Simulation summary

With ωB97X-D3(BJ), we obtain for gaseous NbH3 (name: niobium trihydride) (remark: a structure keeps a stray imaginary mode) a Nb-H distance (center to ligand) of 1.790 Å and a H-Nb-H angle of 120 degrees.